Calculated properties

* NbVW2Si2C6 (Cm): PET-OMAD-S (machine-learned potential) (remark: doubtful: the cell and its end members may not have kept one structure) mixing enthalpy with respect to P3m1 NbWSiC₃ and P3m1 VWSiC₃ -6.873 meV atom⁻¹